DFT results

formula; space group; system; theory; remark; result
BaYCuTe₃; Cmcm, #63; Zr_Y, at the allowed chemical potentials that minimize its formation energy; r2SCAN+rVV10 with HSE06 band edges; further charges may be stable; E_form (EF at midgap) 0.30 eV
PdSeO₃; P2₁/m, #11; Cl_O, crystallographic site 4f, (x, y, z) = (0.3, 0.54, 0.29); r2SCAN+rVV10 with HSE06 band edges; further charges may be stable; "zero-phonon energy for electron capture at a centre of charge +1 1.66 eV; dFC (electron capture, initial charge state +1) 0.59 eV; mean phonon energy ħω for electron capture at q = +1 34 meV; Huang–Rhys factor S (lower bound, electron capture, q = +1) 17.3; classical barrier for nonradiative electron capture in the +1 charge state 0.48 eV; vertical emission energy for radiative electron capture by the +1 state 1.07 eV"
Sc₀.₈₇₅Bi₀.₁₂₅VO₄; I4₁/amd, #141; substitutionally disordered alloy; r2SCAN meta-GGA; -; volume per atom 12 Å^3/atom
BaNb0.25Ti0.75O3; Pm-3m; random alloy; r2SCAN meta-GGA; -; formation energy from the elements -3.3 eV/atom
MnPt4Zn3; I4/mmm; (101) surface, ending in half a plane of Zn over Pt, Zn, Pt and Mn; r2SCAN meta-GGA; -; surface energy σ 1.9 J/m^2
Cd₀.₆₂₅Cr₀.₃₇₅Se; P6₃mc, #186; substitutionally disordered alloy; r2SCAN+rVV10; -; "average nearest-neighbor distance d(Cd–Se) 2.64 angstrom; average nearest-neighbor distance d(Cr–Se) 2.51 angstrom"
V₂Si (101); Pnma, #62; top layer Si, then V; r2SCAN meta-GGA; -; local moment on the vanadium atoms nearest the surface 0.91 Bohr magnetons
Sr₃Ta₆Si₄O₂₆; P6̄2m, #189; N_O, 3g site at (0.71, 0, 0.5); HSE06 hybrid DFT; further charges may be stable; "transition level ε(+3/+2) measured from the VBM 1.54 eV; transition level ε(+3/+2) measured down from the CBM 3.17 eV; transition level ε(+2/+1) measured from the VBM 1.90 eV; transition level ε(+2/+1) measured down from the CBM 2.80 eV; transition level ε(+1/−1) measured from the VBM 2.06 eV; transition level ε(+1/−1) measured down from the CBM 2.65 eV"